Calculated properties

r²SCAN+rVV10 gives ordered RuGe$_{0.5}$Si$_{0.5}$ (P2$_1$) ((010)-plane biaxial strain: +1.2%) an energy relative to the unstrained cell of 3.343 meV/atom and a mean in-plane stress, positive in tension of 3.262 GPa.